Relaxed structures from a DFT study of these cases:
- dichlorobis(cyclopentadienyl)hafnium adsorbed on a disordered RuO2 layer on Ru(0001), with 3.8 OH per nm² (a model of ruthenium's native oxide)
- the reaction HfCp2Cl2 → Hf(C5H5)2Cl* + Cl* (HfCp2Cl2 = dichlorobis(cyclopentadienyl)hafnium) on a disordered RuO2 layer on Ru(0001), with 3.8 OH per nm² (a model of ruthenium's native oxide)
- the reaction O-H* + HfCp2Cl2 → O-Hf(C5H5)2Cl* + HCl (HfCp2Cl2 = dichlorobis(cyclopentadienyl)hafnium) on a disordered RuO2 layer on Ru(0001), with 3.8 OH per nm² (a model of ruthenium's native oxide)
- the reaction HfCp2Cl2 → Hf(C5H5)Cl2* + C5H5* (with further changes of bonds; HfCp2Cl2 = dichlorobis(cyclopentadienyl)hafnium) on a disordered RuO2 layer on Ru(0001), with 3.8 OH per nm² (a model of ruthenium's native oxide)

They can include metastable forms and reference structures, such as a clean host or a free molecule. Learned potentials proposed many of the starting structures, and made any amorphous part.

A slab (C10Cl2H16HfO35Ru91, net moment 4 μB), relaxed in r2SCAN+rVV10 with the first 25 atoms held:
155
Lattice="13.485 0 0 -6.7425 11.6784 0 0 0 30" pbc="T T F"
Ru 1.348 0.779 6
Ru 4.045 0.779 6
Ru 6.742 0.779 6
Ru 9.44 0.779 6
Ru 12.136 0.779 6
Ru 0 3.114 6
Ru 2.697 3.114 6
Ru 5.394 3.114 6
Ru 8.091 3.114 6
Ru 10.788 3.114 6
Ru -1.348 5.45 6
Ru 1.348 5.45 6
Ru 4.045 5.45 6
Ru 6.742 5.45 6
Ru 9.44 5.45 6
Ru -2.697 7.786 6
Ru 0 7.786 6
Ru 2.697 7.786 6
Ru 5.394 7.786 6
Ru 8.091 7.786 6
Ru -4.045 10.121 6
Ru -1.348 10.121 6
Ru 1.348 10.121 6
Ru 4.045 10.121 6
Ru 6.742 10.121 6
Ru 5.386 1.56 8.031
Ru 1.337 3.898 8.025
Ru 4.035 3.901 8.039
Ru 9.433 3.88 8.011
Ru -2.68 6.226 8.022
Ru -0.019 6.245 8.034
Ru -4.043 8.546 8.041
Ru 1.354 8.568 8.037
Ru 6.744 8.558 8.017
Ru -5.374 10.917 8.038
Ru -2.701 10.89 8.04
Ru 0.006 1.538 8.07
Ru 8.098 1.547 8.066
Ru 10.782 1.544 8.071
Ru 2.667 1.564 8.073
Ru -1.36 3.895 8.058
Ru 6.745 3.882 8.061
Ru 2.73 6.236 8.052
Ru 5.411 6.209 8.073
Ru 8.074 6.237 8.053
Ru -1.345 8.57 8.051
Ru 4.072 8.589 8.068
Ru -0.001 10.892 8.06
Ru 2.713 10.887 8.103
Ru 5.393 10.913 8.068
Ru 9.44 5.419 10.034
Ru 1.345 5.527 10.026
Ru 6.684 0.754 10.113
Ru 4.034 0.87 10.104
Ru 5.386 3.087 10.106
Ru 8.092 3.058 10.112
Ru 10.739 3.092 10.057
Ru -0.033 3.188 10.078
Ru 2.602 3.167 10.135
Ru 6.775 5.362 10.145
Ru -2.688 7.738 10.087
Ru 5.429 7.696 10.145
Ru -0.015 7.796 10.114
Ru 2.776 7.793 10.103
Ru 8.166 7.78 10.125
Ru 1.25 10.028 10.15
Ru -3.992 10.067 10.105
Ru 6.824 10.253 10.062
Ru 1.309 0.829 10.225
Ru 9.434 0.85 10.2
Ru 12.164 0.81 10.179
Ru -1.303 5.442 10.169
Ru 4.103 5.455 10.157
Ru -1.301 10.126 10.16
Ru 4.254 10.051 10.283
O 2.609 10.766 11.388
O -0.608 4.286 11.773
O -2.715 9.893 11.815
O 6.58 0.57 12.039
O 3.995 1.304 11.984
O 8.895 2.182 11.952
O 9.507 5.12 11.953
O 1.193 6.087 11.991
O 5.693 7.393 12.047
O 2.235 3.462 12.094
O 8.459 7.663 12.121
O 2.991 7.961 12.079
O 11.89 1.103 12.198
Ru 6.822 8.925 12.244
O 5.081 9.962 12.233
O 1.297 1.018 12.264
Ru 4.11 3.27 12.335
O 6.889 4.811 12.275
Ru 6.866 2.47 12.444
O 4.166 5.288 12.381
Ru 6.526 11.36 12.373
Ru -3.914 11.506 12.358
Ru -2.989 8.047 12.628
Ru -2.152 5.516 12.711
Ru -0.267 7.49 12.677
Ru 1.691 9.367 12.67
Ru -0.8 10.452 12.797
O -5.401 10.258 12.916
Ru 0.862 4.549 13.142
Ru 8.252 5.878 13.249
Ru 2.674 6.433 13.243
O 10.991 3.692 13.321
O 5.356 2.766 13.528
Ru 5.793 5.986 13.482
O -1.422 8.705 13.585
Ru 12.043 2.095 13.806
Ru 9.306 2.798 13.776
O -0.538 5.833 13.783
O -3.393 6.555 13.818
O 1.307 7.819 13.816
O 0.77 10.557 13.803
O -2.464 11.214 13.869
O 0.11 3.011 14.025
H 7.736 0.78 14.132
O 7.642 1.75 14.229
H 4.463 0.398 14.276
O 8.426 4.302 14.342
O 7.13 7.061 14.315
O 12.873 0.271 14.388
O 4.277 6.967 14.426
O 2.364 4.821 14.49
H 1.932 2.06 14.841
H 5.421 11.403 14.754
O 10.533 1.918 14.885
H 6.475 4.22 15.019
O 5.702 4.808 14.976
H 4.208 6.588 15.316
H 2.143 4.997 15.428
C 2.609 1.699 15.604
H 4.202 3.264 15.689
C 3.806 2.326 16.045
H -5.103 11.474 16.235
H -0.264 1.308 16.317
C 2.443 0.506 16.357
H -0.38 3.942 16.814
C 4.353 1.542 17.078
C 3.506 0.419 17.278
C -0.15 1.781 17.28
C -0.209 3.163 17.543
Cl 2.559 4.813 17.541
H 5.234 1.777 17.653
Hf 2.151 2.428 17.925
H -3.091 11.321 18.013
C 0.149 1.115 18.499
H 0.266 0.05 18.63
C 0.03 3.356 18.93
H 0.087 4.308 19.433
C 0.227 2.095 19.518
Cl 3.303 2.25 20.005
H 0.463 1.91 20.553

A slab (C10Cl2H16HfO35Ru91, net moment 1.9 μB), relaxed in r2SCAN+rVV10 with the first 25 atoms held:
155
Lattice="13.485 0 0 -6.7425 11.6784 0 0 0 30" pbc="T T F"
Ru 1.348 0.779 6
Ru 4.045 0.779 6
Ru 6.742 0.779 6
Ru 9.44 0.779 6
Ru 12.136 0.779 6
Ru 0 3.114 6
Ru 2.697 3.114 6
Ru 5.394 3.114 6
Ru 8.091 3.114 6
Ru 10.788 3.114 6
Ru -1.348 5.45 6
Ru 1.348 5.45 6
Ru 4.045 5.45 6
Ru 6.742 5.45 6
Ru 9.44 5.45 6
Ru -2.697 7.786 6
Ru 0 7.786 6
Ru 2.697 7.786 6
Ru 5.394 7.786 6
Ru 8.091 7.786 6
Ru -4.045 10.121 6
Ru -1.348 10.121 6
Ru 1.348 10.121 6
Ru 4.045 10.121 6
Ru 6.742 10.121 6
Ru 5.384 1.558 8.032
Ru 1.347 3.893 8.022
Ru 4.041 3.899 8.048
Ru 9.432 3.889 8.01
Ru -2.678 6.236 8.034
Ru -0.018 6.246 8.027
Ru 2.735 6.236 8.045
Ru -4.037 8.531 8.029
Ru 1.355 8.573 8.031
Ru 6.746 8.557 8.013
Ru -5.38 10.917 8.019
Ru 0.005 1.545 8.055
Ru 8.099 1.55 8.063
Ru 2.681 1.561 8.082
Ru 10.781 1.55 8.064
Ru -1.354 3.897 8.052
Ru 6.745 3.881 8.058
Ru 5.411 6.205 8.071
Ru 8.076 6.242 8.056
Ru -1.347 8.583 8.089
Ru 4.076 8.589 8.06
Ru -2.687 10.895 8.052
Ru -0.022 10.879 8.077
Ru 2.702 10.891 8.103
Ru 5.383 10.922 8.057
Ru 9.445 5.44 10.038
Ru 1.353 5.52 10.013
Ru -4.057 10.111 10.041
Ru 6.786 10.262 10.047
Ru 6.706 0.754 10.112
Ru 4.05 0.856 10.145
Ru 5.397 3.075 10.116
Ru 8.1 3.067 10.099
Ru 10.743 3.105 10.051
Ru -0.019 3.197 10.063
Ru 2.622 3.16 10.148
Ru 6.784 5.367 10.146
Ru 5.429 7.688 10.135
Ru -2.675 7.771 10.148
Ru 0.008 7.794 10.12
Ru 2.792 7.784 10.095
Ru 8.182 7.794 10.14
Ru 1.314 0.812 10.188
Ru 12.163 0.831 10.179
Ru 9.437 0.866 10.189
Ru -1.295 5.432 10.158
Ru 4.109 5.44 10.155
Ru 1.245 10.028 10.16
Ru 4.235 10.044 10.253
Ru -1.354 10.099 10.281
O 2.633 10.781 11.347
O -0.528 4.23 11.761
O 8.957 2.305 11.932
O 6.725 0.619 12.05
O 9.552 5.203 11.96
O 1.28 6.025 11.979
O 5.691 7.33 12.029
O 4.026 1.172 12.081
O 2.279 3.397 12.125
O 8.453 7.756 12.127
O 3.069 7.879 12.063
O -2.337 10.242 12.103
O 1.181 0.989 12.176
O 11.826 1.179 12.201
Ru 6.745 8.91 12.216
O 4.966 9.913 12.22
Ru -4.02 11.427 12.214
O 6.962 4.81 12.305
Ru 6.363 11.354 12.338
Ru 6.929 2.549 12.446
Ru 4.152 3.187 12.357
O 4.225 5.2 12.407
Ru -0.133 7.468 12.619
Ru 1.849 9.314 12.646
Ru -2.103 5.596 12.674
Ru -2.88 8.305 12.775
O -5.552 10.316 12.766
Ru -0.485 10.573 12.91
Ru 0.907 4.513 13.148
Ru 8.303 5.964 13.25
Ru 2.74 6.378 13.252
O 11.082 3.83 13.395
Ru 5.835 5.969 13.492
O 5.395 2.708 13.592
O -1.17 8.728 13.588
O -0.47 5.852 13.746
Ru 12.075 2.161 13.823
Ru 9.392 2.898 13.789
O -3.293 6.667 13.773
O 1.408 7.769 13.816
O 1.076 10.444 13.893
H 5.217 0.901 14.043
O 7.802 1.75 14.12
O 0.165 3.009 14.058
O 7.137 7.105 14.306
O 12.867 0.326 14.366
O 8.537 4.404 14.357
O 4.321 6.952 14.435
O 5.358 0.042 14.492
H 2.685 1.363 14.487
O 2.324 4.863 14.608
Cl -3.797 9.456 14.635
H 5.444 11.498 14.826
O 10.58 2.008 14.923
H 7.345 1.925 14.972
O 5.732 4.833 15.025
H 6.496 4.241 15.114
H 4.276 6.551 15.316
H 1.885 5.197 15.402
C 2.884 1.387 15.551
H -1.224 8.999 15.694
H 4.097 3.239 15.796
C 3.598 2.387 16.237
H -4.882 11.223 16.265
H 0.932 10.403 16.422
Hf 4.942 0.281 16.506
C 2.446 0.421 16.491
C -1.12 9.572 16.602
Cl 6.659 2.015 16.88
C 0.02 10.309 16.992
H -3.119 9.343 17.545
C 3.585 2.053 17.619
C -2.128 9.771 17.572
C 2.858 0.855 17.774
C -0.269 10.936 18.228
H 4.067 2.616 18.404
C -1.593 10.611 18.587
H 2.653 0.348 18.703
H 0.392 11.589 18.774
H -2.1 10.936 19.482

A slab (C10ClH15HfO35Ru91, net moment 3.3 μB), relaxed in r2SCAN+rVV10 with the first 25 atoms held:
153
Lattice="13.485 0 0 -6.7425 11.6784 0 0 0 30" pbc="T T F"
Ru 1.348 0.779 6
Ru 4.045 0.779 6
Ru 6.742 0.779 6
Ru 9.44 0.779 6
Ru 12.136 0.779 6
Ru 0 3.114 6
Ru 2.697 3.114 6
Ru 5.394 3.114 6
Ru 8.091 3.114 6
Ru 10.788 3.114 6
Ru -1.348 5.45 6
Ru 1.348 5.45 6
Ru 4.045 5.45 6
Ru 6.742 5.45 6
Ru 9.44 5.45 6
Ru -2.697 7.786 6
Ru 0 7.786 6
Ru 2.697 7.786 6
Ru 5.394 7.786 6
Ru 8.091 7.786 6
Ru -4.045 10.121 6
Ru -1.348 10.121 6
Ru 1.348 10.121 6
Ru 4.045 10.121 6
Ru 6.742 10.121 6
Ru 5.391 1.559 8.03
Ru 1.346 3.898 8.023
Ru 4.042 3.901 8.049
Ru 9.432 3.884 8.008
Ru -2.678 6.231 8.025
Ru -0.016 6.249 8.031
Ru -4.038 8.543 8.023
Ru 1.354 8.576 8.036
Ru 6.744 8.559 8.009
Ru -5.374 10.911 8.029
Ru 0.004 1.544 8.054
Ru 8.098 1.545 8.066
Ru 2.679 1.566 8.07
Ru 10.784 1.551 8.066
Ru -1.357 3.898 8.054
Ru 6.746 3.883 8.06
Ru 2.735 6.239 8.051
Ru 5.411 6.207 8.071
Ru 8.076 6.241 8.053
Ru -1.344 8.584 8.077
Ru 4.074 8.59 8.064
Ru -2.696 10.891 8.054
Ru -0.024 10.885 8.083
Ru 2.704 10.89 8.101
Ru 5.383 10.921 8.058
Ru 9.449 5.431 10.03
Ru 1.354 5.523 10.021
Ru 6.696 0.752 10.131
Ru 4.048 0.861 10.115
Ru 5.399 3.08 10.115
Ru 8.093 3.06 10.103
Ru 10.743 3.105 10.053
Ru -0.021 3.198 10.064
Ru 2.621 3.165 10.141
Ru 6.787 5.37 10.144
Ru 5.436 7.693 10.136
Ru -2.679 7.784 10.11
Ru 0.003 7.8 10.123
Ru 2.79 7.788 10.106
Ru 8.183 7.801 10.12
Ru -4.062 10.111 10.081
Ru 6.794 10.256 10.053
Ru 1.313 0.812 10.16
Ru 12.166 0.821 10.18
Ru 9.439 0.861 10.188
Ru -1.291 5.435 10.158
Ru 4.113 5.447 10.159
Ru 1.243 10.031 10.17
Ru 4.243 10.043 10.262
Ru -1.36 10.099 10.258
O 2.644 10.785 11.347
O -0.522 4.237 11.764
O 8.965 2.259 11.938
O 9.571 5.169 11.947
O 4.022 1.233 12.023
O 1.289 6.02 11.997
O 5.713 7.357 12.029
O 6.68 0.599 12.082
O 1.156 1.031 12.135
O 2.288 3.409 12.116
O 8.5 7.76 12.106
O 3.072 7.887 12.079
O -2.394 10.246 12.125
O 11.827 1.119 12.197
Ru 6.791 8.924 12.227
O 5.014 9.916 12.228
O 6.967 4.83 12.286
Ru -4.003 11.536 12.284
Ru 4.162 3.201 12.369
O 4.234 5.221 12.42
Ru 6.426 11.348 12.365
Ru 6.935 2.516 12.462
Ru -0.117 7.446 12.637
Ru -2.863 8.257 12.613
Ru 1.835 9.318 12.64
Ru -2.092 5.571 12.677
O -5.481 10.284 12.876
Ru -0.516 10.515 12.921
Ru 0.913 4.499 13.158
Ru 8.321 5.96 13.223
O 11.089 3.776 13.342
Ru 2.754 6.382 13.266
Ru 5.858 5.99 13.483
O 5.423 2.769 13.563
O -1.214 8.702 13.558
O -3.297 6.702 13.713
Ru 12.085 2.119 13.808
Ru 9.402 2.889 13.762
O -0.465 5.831 13.768
O 1.408 7.782 13.823
O 1.151 10.568 13.842
H 7.898 0.83 14.097
O 0.158 2.992 14.056
O 7.772 1.797 14.201
O 8.529 4.395 14.338
O 7.169 7.13 14.283
O 12.802 0.266 14.382
O 4.343 6.952 14.446
O -1.387 11.199 14.505
Cl 2.53 0.853 14.649
O 2.335 4.851 14.619
H -4.081 9.041 14.571
H 5.311 11.444 14.735
O 10.584 2.004 14.908
O 5.794 4.836 15.001
H 6.588 4.279 15.058
H 4.306 6.536 15.32
H 1.895 5.191 15.409
C -3.769 9.282 15.58
H 6.532 1.859 15.794
H -1.751 8.373 15.788
H 4.111 2.945 15.984
Hf -2.504 11.43 16.043
C -2.57 8.919 16.228
H -5.545 10.422 16.273
C -4.576 10 16.493
C 5.804 1.643 16.558
C 4.518 2.199 16.65
C -2.621 9.441 17.541
C 5.941 0.677 17.588
C -3.876 10.089 17.709
H 6.819 0.077 17.782
C 3.856 1.602 17.759
H 2.848 1.813 18.086
H -1.856 9.328 18.294
C 4.749 0.69 18.355
H -4.227 10.578 18.604
H 4.551 0.081 19.223

A slab (C10Cl2H16HfO35Ru91, net moment 5 μB), relaxed in r2SCAN+rVV10 with the first 25 atoms held:
155
Lattice="13.485 0 0 -6.7425 11.6784 0 0 0 30" pbc="T T F"
Ru 1.348 0.779 6
Ru 4.045 0.779 6
Ru 6.742 0.779 6
Ru 9.44 0.779 6
Ru 12.136 0.779 6
Ru 0 3.114 6
Ru 2.697 3.114 6
Ru 5.394 3.114 6
Ru 8.091 3.114 6
Ru 10.788 3.114 6
Ru -1.348 5.45 6
Ru 1.348 5.45 6
Ru 4.045 5.45 6
Ru 6.742 5.45 6
Ru 9.44 5.45 6
Ru -2.697 7.786 6
Ru 0 7.786 6
Ru 2.697 7.786 6
Ru 5.394 7.786 6
Ru 8.091 7.786 6
Ru -4.045 10.121 6
Ru -1.348 10.121 6
Ru 1.348 10.121 6
Ru 4.045 10.121 6
Ru 6.742 10.121 6
Ru 5.382 1.561 8.029
Ru 1.336 3.901 8.028
Ru 4.037 3.902 8.038
Ru 9.432 3.88 8.015
Ru -2.68 6.225 8.021
Ru -0.017 6.242 8.034
Ru -4.043 8.545 8.041
Ru -1.347 8.565 8.045
Ru 1.358 8.571 8.045
Ru 6.745 8.556 8.016
Ru -5.375 10.919 8.032
Ru -2.703 10.892 8.035
Ru 0.008 1.54 8.069
Ru 8.098 1.549 8.063
Ru 10.78 1.546 8.071
Ru 2.666 1.562 8.071
Ru -1.36 3.897 8.058
Ru 6.744 3.881 8.059
Ru 2.73 6.238 8.056
Ru 5.409 6.208 8.077
Ru 8.074 6.236 8.053
Ru 4.073 8.588 8.072
Ru 0.005 10.89 8.066
Ru 2.711 10.886 8.1
Ru 5.391 10.914 8.064
Ru 9.44 5.42 10.034
Ru 1.348 5.528 10.034
Ru 6.824 10.25 10.048
Ru 6.682 0.755 10.101
Ru 4.032 0.869 10.104
Ru 5.395 3.083 10.107
Ru 8.094 3.054 10.114
Ru 10.74 3.094 10.058
Ru -0.036 3.189 10.077
Ru 2.595 3.165 10.124
Ru 6.775 5.358 10.145
Ru -2.692 7.735 10.085
Ru -0.011 7.796 10.113
Ru 2.777 7.791 10.113
Ru 8.165 7.778 10.128
Ru -3.983 10.064 10.101
Ru -1.305 10.131 10.14
Ru 1.306 0.834 10.239
Ru 9.431 0.846 10.196
Ru 12.162 0.813 10.167
Ru -1.301 5.445 10.175
Ru 4.102 5.457 10.167
Ru 5.433 7.693 10.152
Ru 1.248 10.019 10.183
Ru 4.258 10.056 10.279
O 2.613 10.779 11.392
O -0.608 4.289 11.776
O -2.777 9.87 11.819
O 8.857 2.192 11.945
O 9.506 5.109 11.95
O 6.557 0.596 12.018
O 4 1.327 11.982
O 1.23 6.085 12.011
O 2.234 3.478 12.09
O 5.707 7.405 12.069
O 8.441 7.65 12.136
O 2.977 7.981 12.078
O 11.888 1.125 12.187
Ru 6.84 8.948 12.23
O 5.107 9.974 12.187
O 1.305 1.048 12.272
Ru 4.106 3.295 12.315
O 6.862 4.84 12.27
Ru -3.912 11.524 12.349
O 4.163 5.314 12.403
Ru 6.538 11.389 12.365
Ru 6.84 2.481 12.47
Ru -3.011 8.023 12.62
Ru -2.146 5.502 12.716
Ru -0.247 7.501 12.66
Ru -0.848 10.439 12.728
Ru 1.719 9.423 12.761
O -5.393 10.277 12.915
Ru 0.863 4.537 13.144
O 10.987 3.686 13.336
Ru 8.25 5.856 13.258
Ru 2.691 6.468 13.276
Ru 5.772 6.047 13.459
O 5.3 2.759 13.617
O -1.436 8.699 13.551
Ru 12.047 2.089 13.814
Ru 9.297 2.777 13.778
O -0.531 5.839 13.779
O -3.396 6.531 13.823
O 1.282 7.845 13.845
O 0.659 10.614 13.785
O -2.426 11.277 13.854
O 0.11 3.003 14.033
H 4.588 0.506 14.072
H 7.723 0.748 14.107
O 7.634 1.72 14.227
O 8.411 4.271 14.331
O 12.808 0.235 14.365
O 7.194 6.98 14.385
O 2.378 4.804 14.495
O 4.288 7.041 14.457
Cl 3.344 9.993 14.646
H 5.286 11.379 14.595
H 5.575 3.837 14.743
O 10.527 1.903 14.889
O 5.7 4.755 15.113
H 6.701 9.274 15.347
H 2.136 5.038 15.405
H 4.906 4.966 15.642
H -0.804 9.257 15.752
Hf 3.95 8.049 16.152
C 6.201 9.039 16.275
C 0.091 9.315 16.354
H 6.776 6.918 16.611
H 0.628 7.174 16.575
H 0.333 11.488 16.686
C 0.872 8.212 16.753
H 5.159 10.943 16.792
C 0.681 10.479 16.854
C 6.249 7.795 16.952
C 5.394 9.918 17.038
Cl 3.346 5.844 17.137
C 2.014 8.693 17.471
C 1.828 10.122 17.566
C 5.477 7.915 18.132
H 2.478 10.81 18.089
C 4.953 9.223 18.185
H 2.437 8.118 18.292
H 5.302 7.13 18.851
H 4.317 9.618 18.962
